DFT results

MgCdSe2 in I-42d | DFT-HSE06 | CBM effective mass 0.17 m₀
lithium metathioborate in I4̄2d | DFT-r2SCAN | CBM effective mass 0.42 m₀
ordered Cs₀.₅Rb₁.₅PtSb₂ in Amm2 | DFT-r2SCAN | CBM effective mass 0.30 m₀
Sc2Te3 in I41md | DFT-HSE06 | CBM effective mass 2.75 m₀